Within GGA-PBE, Au incorporated on the Ag sublattice (Au_Ag) (site 1 of 3) in Ag₂CuSn (space group Pmm2, No. 25) (Au doping level: 6.25%) is found to have a lattice parameter a of 4.697 Å, a unit-cell edge length b of 6.020 Å, a c of 5.071 Å, an average distance from the dopant site to its 12 nearest neighbors of 2.938 Å and a lattice volume change on a per-atom basis of 0.044 %.
Within r2SCAN meta-GGA, a (100) slab of NbSiAs (space group P4/nmm, No. 129) (d_slab = 7.0 Å) is found to have an electron work function of 4.50 eV.